At the r²SCAN level, GaLaCa$_2$S$_5$ in P2$_1$/m, No. 11 shows a ΔH$_f$ of -1.93 eV per atom.

At the r²SCAN+rVV10 level, GaCoSe$_3$ in P-3m1, No. 164 shows a net magnetic moment μ of 0.00 μ_B/atom.

At the r²SCAN level, Nb$_3$GaN$_6$ in Amm2, No. 38 shows a net magnetic moment μ of 0.00 μ_B/atom.

At the r²SCAN level, Tl$_2$Se$_2$O$_7$ in P1, No. 1 shows a density of 5.62 g/cm3, a formation energy ΔE$_{cp}$ relative to the most competing phases of 46 meV/atom and an E$_{coh}$ of 3.42 eV per atom.

At the r²SCAN level, Tl$_2$Co$_8$La$_3$ in P-3m1, No. 164 shows a ΔH$_f$ of 0.05 eV per atom.

According to the learned potential PET-MAD, at its own relaxed structure and not DFT's, Ta$_4$O in I4/mmm, No. 139 has a volume V after geometry optimisation with a machine-learned force field of 15.34 Å3/atom, a formation energy from a machine learning potential at its own optimized geometries of -0.789 eV per atom and a ML-potential decomposition energy (negative if stable, all structures relaxed with the same potential) of 80 meV/atom.

According to r²SCAN+U, Fe$_2$Co$_3$Ba$_3$O$_{12}$ in Ia-3d, No. 230 has a V/N of 13.7 Å3/atom.

According to r²SCAN+U, CoCrZrO5 in P-1 has a V/N of 10.5 Å3/atom.

According to HSE, Tc$_2$CrO$_2$F$_7$ in C2/c, No. 15 has a largest site-resolved magnetic moment of 2.43 μB, a net magnetization of 0.00 T and a magnetic energy difference ΔE = E$_{other}$ − E$_{FM}$ (lowest-energy other order) of -224 meV per magnetic atom.

At the r²SCAN+rVV10 level, MoLa$_3$As$_5$ in Pcca, No. 54 shows a net magnetic moment μ of 0.00 μ_B/atom.

According to r²SCAN, Ga$_3$Pd$_4$Sc in R3, No. 146 has a V/N of 15.4 Å3/atom.

At the r²SCAN level, LaCd2 in P6/mmm (remark: the magnetic order is undecided) shows a net magnetic moment μ of 0.00 μ_B/atom.

At the GGA-PBEsol level, HfFeCoH3 in C2 shows a V/N of 7.9 Å3/atom.

According to r²SCAN, MnAg$_2$BaO$_6$ in P1, No. 1 (remark: the magnetic order is undecided) has a net magnetic moment μ of 0.10 μ_B/atom.

According to the RPA on the volume (on r²SCAN's orbitals), Mg$_2$SrO$_3$ in Immm, No. 71 has a V$_{RPA}$ of 12.15 Å3/atom.

According to r²SCAN+U+rVV10, BiMnF6 in P42/m has a net magnetic moment μ of 0.00 μ_B/atom.

According to r²SCAN, the (001) face of BeNa$_2$O$_2$ in P2$_1$/c, No. 14 has a surface energy of 0.72 J/m².

According to r²SCAN, HfF in Pm-3m, No. 221 has a V/N of 15.6 Å3/atom.

According to HSE, Cu$_2$Ca$_2$Te$_3$ in R-3m, No. 166 has a calculated E$_g$ of 1.92 eV.

According to r²SCAN+U+rVV10, Co2ClF3 in R-3m has a V/N of 16.5 Å3/atom.

At the r²SCAN level, Ru$_4$TiCr$_2$MgBa$_8$O$_{24}$ in P4/mmm, No. 123 shows a V/N of 12.7 Å3/atom.

According to r²SCAN+rVV10, Sn$_5$Te$_4$ in P-3m1, No. 164 has a ΔH$_f$ of -0.16 eV per atom.

According to HSE, CsK6NaGe4Si4 in Pbca has a calculated E$_g$ of 2.20 eV.

According to the RPA on formation and cohesion (on r²SCAN's orbitals), ZnSr$_2$AsN in P2$_1$/m, No. 11 has a RPA cohesive energy of 3.30 eV per atom.

At the r²SCAN level, IrGa$_6$MnCo$_4$Sr$_{12}$As$_6$O$_{18}$ in C222, No. 21 shows a ΔH$_f$ of -2.06 eV per atom.

At the HSE level, MgB2O4 in C2/c shows a calculated smallest direct gap of 7.86 eV.

At the r²SCAN+U level, Li2FeF4 in Cmcm shows a calculated smallest direct gap of 3.09 eV.

At the r²SCAN level, VCa$_5$P$_4$ in Cm, No. 8 shows a density of 2.50 g/cm3, a formation energy ΔE$_{cp}$ relative to the most competing phases of 71 meV/atom, an E$_{coh}$ of 4.06 eV per atom and a DOS at E$_F$ of 0.04 per eV per atom.

According to r²SCAN, AlCuSi$_2$N$_4$ in I-4, No. 82 has a calculated E$_g$ of 2.56 eV.

At the r²SCAN level, Al$_2$Mg$_2$O$_5$ in P-1, No. 2 shows a ΔH$_f$ of -3.15 eV per atom.

According to r²SCAN, Mg2V3S5 in P-3m1 has a calculated E$_g$ of 1.52 eV.

At the r²SCAN+rVV10 level, AlSCl$_7$ in Pc, No. 7 shows a ΔH$_f$ of -1.05 eV per atom.